When TiCl4 adsorbed on a full inhibitor layer of bis(dimethylamino)dimethylsilane (bound by SiMe2(NMe2)2 → SiC4H12N* + C2H6N*; 1.1 per nm²) on bare (100) face of TiN (1.78 nm² supercell) is calculated with r2SCAN+rVV10 (remark: not checked against measurements), the molecular adsorption energy (negative if bound) is -3.06 eV.
When an O vacancy holding one H in amorphous InGaZnO4 (cooled at 3 K/ps) (charge 0, with H bonded to Ga at 1.68 Å, Ga at 1.98 Å, and 2.64 Å from the nearest O) is calculated with DFT (r2SCAN) (remark: a learned potential made the glass), the Bader charge of H is -0.48 e.
We ran HISS on defect complex of C_O and F near the interface of amorphous Al$_{2}$O$_{3}$ on amorphous InGaZnO$_{4}$ (a-InGaZnO$_{4}$ side of interface 1, d = 2.8 Å) (remark: one site in one model; includes a wider rearrangement of the stack; an unsure charge correction; not checked against measurements) and found that its passivation reaction energy (negative if exothermic) exchanging atoms with F2 molecules (Fermi level at mid-gap of amorphous InGaZnO4) is -3.19 eV and its passivation reaction energy (negative if exothermic) from HF, releasing 1/2 H2 (Fermi level at mid-gap of amorphous InGaZnO4) is -0.15 eV.
When an O vacancy in a stack of amorphous HfO2 between TaN(001) electrodes (5.7 Å from the electrode's outer plane at interface 1, in the amorphous HfO2, at a site bonded to 4 Hf, 8.0×10¹³ per cm²) is calculated with hybrid DFT (HSE06) (remark: one site in one model), the charge state at the electrode's Fermi level is 0.00 e, the number of Bader electrons that the electrode gains from the defect is 0.03 and the shortest distance across the vacancy, Hf-Hf is 3.21 Å.
We ran RPBE//rev-vdW-DF2 on the reaction Mo(C6H6)(CO)3* → Mo(cyclo[CCHCHCHCHCH])(CO)3* + H* on Mo(110) precovered with 11.4 O per nm² (1.75 nm² cell) (remark: the layer has a lower arrangement that the search missed; the layer rearranges into a higher form than its reference, and a lower one may exist; the clean surface's cell may differ in width; it binds differently on the clean surface) and found that its energy of the transition state less that on the clean surface, both relative to the gas is 4.66 eV.
We ran rev-vdW-DF2//r2SCAN+rVV10 on the removal of one surface atom as MgCl2(g) on formerly bare MgO(100) after exchanging 0.7 O per nm² for Cl at 2 Cl per O (1.41 nm² surface cell) (remark: not checked against measurements; an upper bound) and found that its removal energy (at the easiest site found, with any ligands taken from the surface) is 5.26 eV.
When Lu$_{3}$Ru (No. 62) (at the r2SCAN equilibrium geometry, lattice constants ordered c < a < b) is calculated with r2SCAN + spin-orbit coupling, the mean Fermi velocity is 2.59 ×10⁵ m/s.
We ran HSE06 on r2SCAN geometries on an H atom (neighbours In at 1.85 Å (which has 5 O), In at 2.23 Å (5 O); nearest O at 2.62 and 2.67 Å) at an O vacancy holding two H (charge 0; as two H on metals; the missing O was bonded to 4 In; nearest metals In at 2.1 Å, In at 2.2 Å, In at 2.6 Å, In at 2.6 Å and In at 3.3 Å) in amorphous phase of In-Ga-Zn-O with 4:2:3 cation stoichiometry (remark: such values missed their lab check, which had only other elements; a learned potential made the glass) and found that its quadrupole coupling C_Q of ²H is 0.036 MHz and its field-gradient asymmetry η is 0.19.
When an In atom (neighbours O at 2.10, 2.12, 2.13, 2.25 and 2.27 Å; nearest metal Ga at 3.09 Å; 4.74 Å from the defect) at an O vacancy (charge +1; the missing O was bonded to 1 In, 1 Ga and 1 Zn; nearest metals In at 1.9 Å, Zn at 2.3 Å, Ga at 2.6 Å, In at 3.0 Å and In at 3.2 Å) in amorphous phase of In-Ga-Zn-O with 2:3:1 cation stoichiometry is calculated with LAK on r2SCAN geometries (remark: not checked against measurements; a learned potential made the glass; the isotropic part lacks core polarization; this form is never the stable one in HSE06), the isotropic ¹¹⁵In hyperfine coupling is 69.0 MHz, the principal ¹¹⁵In hyperfine value (smallest in size) is 67.6 MHz, the principal ¹¹⁵In hyperfine value (middle in size) is 67.8 MHz and the principal ¹¹⁵In hyperfine value (largest in size) is 71.7 MHz.
We ran r2SCAN-D4//ωB97X-D3(BJ) on gaseous Ir(PF3)⁺ (triplet, cation of: (trifluorophosphine)iridium) (remark: the singlet is spin-contaminated, so the true gap is probably about twice this) and found that its electronic energy of the singlet relative to the triplet is 0.23 eV.
We ran r2SCAN on r2SCAN+rVV10 geometries on one CO2 molecule in densified amorphous SiO2 (at one cell's bottleneck, in a ring of 8 Si and 8 O atoms, centred 2.11 Å from the nearest atom of the undisturbed glass, closest contact C to O 2.43 Å) (remark: not checked against measurements; the glass is a bond-switching model; a lower path may be missing) and found that its barrier to permeation (highest point of the easiest path through the glass, relative to the free gas) is 2.68 eV and its barrier to diffusion (highest point of the easiest path through the glass, relative to the lowest site) is 2.51 eV.
When the gas-phase ligand exchange HfI4 + AlCl3 → HfClI3 + AlCl2I is calculated with collision-limit rate theory on CCSD(T)//ωB97X-D3(BJ) (remark: not checked against measurements; no saddle was found, and the real rate may be far lower), the log10 of an upper bound on the rate constant in cm³ molecule⁻¹ s⁻¹ (100 °C, high-pressure limit) is -9.7, the log10 of an upper bound on the rate constant in cm³ molecule⁻¹ s⁻¹ (200 °C, high-pressure limit) is -9.7, the log10 of an upper bound on the rate constant in cm³ molecule⁻¹ s⁻¹ (300 °C, high-pressure limit) is -9.6 and the log10 of an upper bound on the rate constant in cm³ molecule⁻¹ s⁻¹ (400 °C, high-pressure limit) is -9.6.